Computed values

PdIn (Pm-3m), +3% biaxial strain in the (001) plane, other dimensions held by PBE => mean nearest-neighbour (NN) spacing 2.920 Å, smallest first-neighbour distance of indium 2.920 Å, maximum first-shell In–neighbour separation r_max 2.920 Å